First-principles data

HfTiS₂Se₂ [C2/m, no. 12], isolated sheet, 4L by HSE06+D3 => calculated smallest direct gap 0.705 eV
Nb₄SnSe₈ [F4̄3m, no. 216], (001) surface plane, film thickness 10.5 Å by TASK => calculated smallest direct gap 0.418 eV
RbBrF₆ [R3̄m, no. 166], (112̄0) surface plane, film thickness 3.9 Å by DFT (LDA) => calculated smallest direct gap 3.992 eV
Ca₂AlGeAs [P2₁/m, no. 11], (010) surface plane, film thickness 12.7 Å by HSEsol => calculated smallest direct gap 1.019 eV